Computed values

Q: What does HSE give for Ba2VS4 (0 1 0) (space group P2_1/m, No. 11) (outermost layer a half-occupied layer of S, subsurface Ba2VS2 and 2 S, from the bulk band edges)?
A: The E_vac − E_CBM is 3.90 eV.

Q: What does r²SCAN give for CaIr2P2 (0001) (space group P3_221, No. 154) (outermost layer Ir, subsurface P, from the bulk band edges)?
A: The E_vac − E_CBM is 4.10 eV.

Q: What does r2SCAN+U give for ScWO4 (1 3 1) (space group Cmmm, No. 65) (outermost layer O, subsurface O and ScW, from the bulk band edges)?
A: The E_vac − E_CBM is 3.51 eV.

Task: estimate the HSE result for AgGaGeSe4 (1 1 0) (space group I-4, No. 82) (outermost layer Se, subsurface Ge, from the bulk band edges).
Answer: E_vac − E_CBM 4.14 eV

Q: What does HSE give for Na2Pd3O4 (0 1 1) (space group Immm, No. 71) (outermost layer a half-occupied layer of Pd, subsurface O, from the bulk band edges)?
A: The E_vac − E_CBM is 2.63 eV.

Task: estimate the HSE result for the (0 0 1) surface plane of pekovite (SrSi2B2O8) (outermost layer 2 O, subsurface SrB2O, from the bulk band edges).
Answer: E_vac − E_CBM 0.71 eV

Task: estimate the r2SCAN+rVV10 result for Ba2MgAl2As4 (2 0 -1) (space group C2/m, No. 12) (outermost layer a half-occupied layer of Mg, subsurface As, from the bulk band edges).
Answer: E_vac − E_CBM 2.88 eV

Task: estimate the r2SCAN+rVV10 result for InGeSe3 (10-12) (space group P-31m, No. 162) (outermost layer Se, subsurface Se, InGe, Se and Se, from the bulk band edges).
Answer: E_vac − E_CBM 4.95 eV

Task: estimate the r²SCAN result for MgCdSi2As4 (0 0 1) (space group I-4, No. 82) (outermost layer a half-occupied layer of As, subsurface MgSi, from the bulk band edges).
Answer: E_vac − E_CBM 3.96 eV

Q: What does r2SCAN+U give for the (001) surface of Cu2NiSiO5 (space group C2/m) (ending in Cu over 2 O, from the bulk band edges)?
A: The E_vac − E_CBM is 4.61 eV.

Task: estimate the r²SCAN result for SrMgAsF (1 0 2) (space group P4/nmm, No. 129) (outermost layer MgF, subsurface As, from the bulk band edges).
Answer: E_vac − E_CBM 2.17 eV

Q: What does HSE give for Ga2GeSe (1 0 1) (space group I-42d, No. 122) (outermost layer a half-occupied layer of Ga, subsurface Ge, from the bulk band edges)?
A: The E_vac − E_CBM is 3.81 eV.

Task: estimate the HSE result for lithium copper vanadate (0 0 1) (space group Imma, No. 74) (outermost layer a half-occupied layer of Li, subsurface 2 O, from the bulk band edges).
Answer: E_vac − E_CBM 4.47 eV

Task: estimate the HSE result for Ba2CaSi2O6 (01-15) (space group R-3m, No. 166) (outermost layer BaO, subsurface SiO2, from the bulk band edges).
Answer: E_vac − E_CBM 0.98 eV

Task: estimate the HSE result for the (10-1) surface of BiAsTe3 (space group P21/m) (ending in 2 Te over As, from the bulk band edges).
Answer: E_vac − E_CBM 4.37 eV

Task: estimate the HSE result for Rb3Mn2Cl7 (1 1 2) (space group I4/mmm, No. 139) (outermost layer Rb, subsurface Cl and 2 Cl, from the bulk band edges).
Answer: E_vac − E_CBM 1.18 eV

Task: estimate the HSE result for K2PdP2 (0 1 0) (space group Cmcm, No. 63) (outermost layer K, subsurface 2 P, from the bulk band edges) (remark: The ionisation energy lies outside the usual range, so it may be wrong).
Answer: E_vac − E_CBM 0.36 eV

Task: estimate the HSE result for aluminum niobate (1 1 1) (space group P2/c, No. 13) (outermost layer O, subsurface O and O, from the bulk band edges).
Answer: E_vac − E_CBM 3.67 eV

Task: estimate the r²SCAN result for layered LiRhO2 (10-14) (outermost layer LiRhO2, subsurface LiRhO2, from the bulk band edges).
Answer: E_vac − E_CBM 2.62 eV

Task: estimate the HSE result for the (100) surface of SrSbF5 (space group Pbcm) (ending in 2 F over Sb, from the bulk band edges).
Answer: E_vac − E_CBM 1.76 eV

Q: What does HSE give for 6H-perovskite Ba3MgSb2O9 (10-12) (outermost layer 2 O, subsurface a half-occupied layer of Ba4O2, O, Sb and BaO, from the bulk band edges)?
A: The E_vac − E_CBM is 1.79 eV.

Task: estimate the HSE result for FeAlF6 (10-14) (space group R-3, No. 148) (outermost layer F, subsurface F and FeAlF2, from the bulk band edges).
Answer: E_vac − E_CBM 7.45 eV

Q: What does r2SCAN+rVV10 give for Sb2AsS2 (1 0 -1) (space group C2/m, No. 12) (outermost layer S, subsurface Sb and As, from the bulk band edges)?
A: The E_vac − E_CBM is 4.66 eV.

Q: What does r²SCAN give for the (10-11) surface of AgF (space group P63/mmc) (ending in half a plane of F over Ag, from the bulk band edges)?
A: The E_vac − E_CBM is 6.08 eV.

Q: What does r2SCAN+U give for α-MnMoO4-type chromium vanadate (0 0 1) (outermost layer 2 O, subsurface Cr (out of CrO) and 2 O, from the bulk band edges)?
A: The E_vac − E_CBM is 4.91 eV.

Q: What does HSE give for Mn2SnS4 (1 1 0) (space group Cmmm, No. 65) (outermost layer a half-occupied layer of Mn, subsurface 2 S, from the bulk band edges)?
A: The E_vac − E_CBM is 3.62 eV.

Task: estimate the HSE result for Y2P4O13 (1 0 0) (space group C222_1, No. 20) (outermost layer a half-occupied layer of O, subsurface 2 O, from the bulk band edges).
Answer: E_vac − E_CBM 2.07 eV

Task: estimate the r²SCAN result for Ca4AsNSe (1 0 0) (space group I4mm, No. 107) (outermost layer Ca4AsNSe, subsurface Ca4AsNSe, from the bulk band edges).
Answer: E_vac − E_CBM 2.14 eV

Q: What does r²SCAN give for NdBi2O4Cl (1 1 4) (space group P4/mmm, No. 123) (outermost layer BiO2, subsurface NdCl, from the bulk band edges) (remark: 4f levels left out)?
A: The E_vac − E_CBM is 3.99 eV.

Q: What does r2SCAN+rVV10 give for W3Se2S4 (0001) (space group P3m1, No. 156) (outermost layer S, subsurface W, S and Se, from the bulk band edges)?
A: The E_vac − E_CBM is 4.27 eV.

Task: estimate the r2SCAN+rVV10 result for Zn5Te4Se (10-10) (space group P3m1, No. 156) (outermost layer Zn5Te3Se2, subsurface Zn5Te5, from the bulk band edges).
Answer: E_vac − E_CBM 4.24 eV

Task: estimate the HSE result for Ba2CuGe2O7 (2 0 1) (space group P-42_1m, No. 113) (outermost layer O, subsurface O, O, O, Ge, Ge and Ba2O, from the bulk band edges).
Answer: E_vac − E_CBM 3.65 eV